At the r2SCAN+rVV10 level, rhombohedral TiScP$_2$ (R$\bar{3}$m) shows a G of 80 GPa and a modulus of elasticity of 197 GPa. According to r2SCAN+rVV10, rhombohedral IrLa$_2$Te (R$\bar{3}$m) has a G of 31 GPa and a modulus of elasticity of 81 GPa. At the DFT (r2SCAN) level, tetragonal Zr$_2$GeSiTe$_2$ (P$\bar{4}$m2) shows a G of 35 GPa and a modulus of elasticity of 81 GPa. At the DFT (r2SCAN) level, orthorhombic Y$_5$SiSe$_4$ (Immm) shows a G of 47 GPa and a modulus of elasticity of 118 GPa.